actinium nitride (space group P63mc), +1.5% biaxial strain in the (0001) plane by DFT (LDA) => average DOS within approximately ±0.2 eV of the Fermi level 0.068 states/eV per atom
Mo2Ni (space group Fm-3m) by DFT-PBE => average DOS within approximately ±0.2 eV of the Fermi level 1.245 states/eV per atom